rhombohedral ordered Sn₀.₈₇₅Si₀.₁₂₅ [No. 160] was studied in AM05 (remark: doubtful: it includes the strain energy of another functional's geometry), where its energy of formation equals 0.06 eV/atom.
SrCuSb [P-6m2] was studied in MACE-MPA-0 (machine-learned potential), where its energy of formation equals -0.69 eV/atom.
Within HSE, trigonal Ti₃S₂Se₃Te [No. 156] (remark: doubtful: it includes the strain energy of another functional's geometry) is found to have an energy of formation of -1.25 eV/atom.
tetragonal PdV₂ [No. 129] was studied in HSE, where its energy of formation equals -0.26 eV/atom.
cubic V₇Ge [No. 200] was studied in LDA (remark: doubtful: it includes the strain energy of another functional's geometry), where its energy of formation equals -0.20 eV/atom.
Within r²SCAN, monoclinic CaP₂N₄ [No. 9] is found to have an energy of formation of -0.97 eV/atom.
Cu4Zn2Al [I4/mmm] was studied in GGA-PBEsol, where its energy of formation equals -0.01 eV/atom.
Within r2SCAN+D3(BJ)+SOC, monoclinic Ga₅InTe₃Se₃ [No. 8] (remark: doubtful: it includes the strain energy of another functional's geometry) is found to have an energy of formation of -0.52 eV/atom.
tetragonal InLuY₂O [No. 123] was studied in r2SCAN+D3(BJ)-ATM, where its energy of formation equals -1.58 eV/atom.
TaPt [R-3m] was studied in PET-OMat-S (machine-learned potential), where its energy of formation equals -0.35 eV/atom.
Within PET-OMat-S (machine-learned potential), tetragonal Ni₂RuW [No. 119] is found to have an energy of formation of -0.04 eV/atom.
Within LDA, monoclinic Ge₂PtSe₂S₄ [No. 8] (remark: doubtful: it includes the strain energy of another functional's geometry) is found to have an energy of formation of -0.39 eV/atom.
monoclinic AuRb₃KICl₂ [No. 6] was studied in vdW-DF-cx, where its energy of formation equals -1.64 eV/atom.
Within GGA-PBEsol, triclinic GaIn₅N₄As₂ [No. 1] is found to have an energy of formation of 0.01 eV/atom.
Within r²SCAN, monoclinic Sc₃RbK₂Te₆ [No. 8] is found to have an energy of formation of -1.48 eV/atom.
monoclinic Au₂Cs₆IBr₃ [No. 5] was studied in PET-MAD-S 1.6+D3(BJ) (machine-learned potential), where its energy of formation equals -1.49 eV/atom.